Simulation summary

Crystal; Space group; Case; Method; Remark; Result
Co4Ni5Pt9(191) surface; Cmmm; -; DFT-r2SCAN; -; non-dissociative H2O adsorption energy with the r2SCAN functional -0.55 eV
Co4SnS8; F-43m; -; DFT-r2SCAN; -; volume per atom 17.8 Å3/atom
Cr3VO6; R-3; -; r2SCAN+U; -; "maximum local magnetic moment 2.45 μ_B; saturation magnetic polarisation Js 0.00 T; E(lowest non-FM order) − E(FM) -34 meV per magnetic atom"
TaNb2Re3; P-3m1; -; DFT-r2SCAN; -; bulk modulus B0 284 GPa
Er3Cu3AlSi2(001) surface; Cmc21; -; DFT-r2SCAN; -; γ_surf 1.69 J m-2
MgGeN2 (magnesium germanium nitride); I-42d; (110)-oriented surface; DFT-r2SCAN; -; γ_surf 1.94 J m-2
Ac2FeGaO6; C2/m; -; DFT-HSE06; -; "theoretical direct band gap 3.32 eV; density ρ 9.02 g/cm^3; energy relative to the most stable decomposition products 7 meV atom⁻¹"
Be4TeSe3; Pmn21; -; a search for surface states (r2SCAN); may differ on a face or cut of like energy; theoretical surface electronic gap from a semilocal exchange-correlation functional 3.06 eV